First-principles data

We ran r²SCAN+rVV10 on a Zr atom (in C9H17N2Zr; bonded to 2 N and 5 C, and to 3 Ir of the surface) of reacted ZrCp(NMe2)3 (split into C9H17N2Zr (on Ir) and C2H6N (on Ir)) on clean Ir(111) (coverage = 0.98/nm2) (remark: other products may be lower) and found that its shortest bond length Zr-N is 2.17 Å, its longest bond length Zr-N is 2.19 Å, its shortest bond length Zr-C is 2.54 Å, its longest bond length Zr-C is 2.61 Å, its shortest bond length Zr-Ir (to the surface) is 2.70 Å and its longest bond length Zr-Ir (to the surface) is 2.88 Å.

We ran r²SCAN+rVV10 on a Zr atom (in a molecule with no bond to the surface; bonded to 4 N) of intact adsorbed Zr(NMe2)4 on amorphous SiO2 with a surface Si-CH3 density of 4.1 nm⁻² (coverage = 0.69/nm2) (remark: one small patch, and a learned potential made the glass) and found that its shortest bond length Zr-N is 2.04 Å, its longest bond length Zr-N is 2.07 Å and its height above the adsorbate-free surface's top heavy atom is 1.9 Å.